Simulation summary

low-cristobalite SiO2 (101) facet terminated by single silanols at 4.9/nm², O atom (in C13H17O4Zr; bonded to C and Zr; accepting 2 H bonds from O) of the adsorbed product of the step O-Zr(MeCp)2(OMe)* + O3 → O-Zr(MeCp)(OMe)(MeCpO3)* (earlier: Zr(MeCp)2Me(OMe) binds at O-H and loses Me as CH4), θ = 0.61 nm⁻² by r²SCAN+rVV10 (remark: the product may have lower forms) => bond length O-C 1.43 Å, bond length O-Zr 2.00 Å, shortest hydrogen-bond length from H to its acceptor (accepted from O) 1.80 Å, height above the adsorbate-free surface's top heavy atom 1.6 Å
α-Al2O3 [R-3c, No. 167], vacancy on the oxygen sublattice neighboring a zinc-on-aluminum substitution (VO–ZnAl), charge 0, spin 1/2, about C1 symmetry, nucleus: Zn with 4 O at 1.96 to 2.17 Å, part of the defect and with the most spin by r²SCAN on HSE06 geometries => quadrupole coupling eQVzz/h of ⁶⁷Zn 25.6 MHz, net spin on the atom (in its Voronoi cell) 0.269 electrons
orthorhombic antipolar HfO2 (space group No. 61, Pbca) containing lanthanum on 6.25% of its cation sites and charge-balancing oxygen vacancies on 1.56% of its O sites, lattice-matched to the polar phase's (111) plane under +1% biaxial strain, own minimum-energy orientation, cation disorder from a single Hf30La2O63 SQS by HSE06 on r²SCAN+rVV10 geometries (remark: not checked against measurements) => highest filled level relative to the polar Pca21 film's (aligned at the anions) -0.05 eV, lowest empty level relative to the polar Pca21 film's (aligned at the anions) 0.19 eV
initially bare tetragonal SrTiO3(001), SrO-ended, after adsorbing 14.9 HF per nm², removal of one surface atom as H2O(g), 1.21 nm² cell by r²SCAN+rVV10 (remark: not checked against measurements; a rebuilt layer, which a real surface needn't reach; an upper bound) => removal energy (at the easiest site found, with any ligands taken from the surface) 1.05 eV
hydroxylated monoclinic HfO2(001), with 7.6 bridging OH per nm², surface Hf atom (bonded to 6 O, and to F of the adsorbate; 0.9 Å below the adsorbate-free surface's top heavy atom; one of 2 alike) beside reacted F2 (split into 2 × F (on Hf)), coverage 0.95 per nm² by PBEsol ΔSCF on r²SCAN+rVV10 geometries (remark: its lab check passed, but had no case like this; other products may be lower; less sure for a transition metal in a compound) => core-level Hf 4f7/2 binding-energy shift (relative to the substrate's own line) -0.11 eV
amorphous In-Ga-Zn oxide (In:Ga:Zn = 1:3:2), O atom (bonded to 1 In and 2 Ga; to 1 In, 2 Ga and 1 Zn without the defect; 2.57 Å from the defect) at an O vacancy (charge 0; the missing O was bonded to 2 Ga and 2 Zn; nearest metals Zn at 1.5 Å, Ga at 1.5 Å, Zn at 2.3 Å, Ga at 2.3 Å and Ga at 3.5 Å) by HSE06 on r²SCAN geometries (remark: such values missed their lab check; a learned potential made the glass; the sign means little, as η is near 1) => quadrupole coupling C_Q of ¹⁷O 4.58 MHz
MgAl2O4 spinel [Fd-3m, No. 227], silver-on-magnesium substitution (AgMg) by HSE06 hybrid DFT => emission width at 300 K (electron capture at charge 0) 0.74 eV
amorphous Ga-Zn oxide (Ga:Zn = 1:5), O atom (of a hydroxyl; neighbours Zn at 1.99 Å (which has 4 O), Zn at 2.00 Å (5 O), Zn at 2.07 Å (5 O); H at 1.008 Å; 1.01 Å from the defect) at interstitial H (charge +1; as a hydroxyl; nearest metals Zn at 2.4 Å, Zn at 2.5 Å, Zn at 2.5 Å, Zn at 2.6 Å and Zn at 2.8 Å), 1 eV broadening, energy scale calibrated to ZnO's measured peak by LAK with a full core hole on r²SCAN geometries (remark: not checked against measurements; a learned potential made the glass; includes a lasting rearrangement of the glass) => peak cross-section of the O K-edge absorption (1st of 2 peaks) 0.93 Mb, peak cross-section of the O K-edge absorption (2nd of 2 peaks) 1.36 Mb